Computed values

- gas-phase reaction La(NiPr2)3 → LaH(NiPr2)2 + iPrN=CMe2: transition-state theory on ωB97M(2)//PBE0-D3(BJ) (remark: not checked against measurements; the saddle lies below the separated products) base-10 logarithm of the high-pressure limiting rate constant (in s⁻¹) at 200 °C 0.8, base-10 logarithm of the high-pressure limiting rate constant (in s⁻¹) at 300 °C 4.4, base-10 logarithm of the high-pressure limiting rate constant (in s⁻¹) at 400 °C 5.9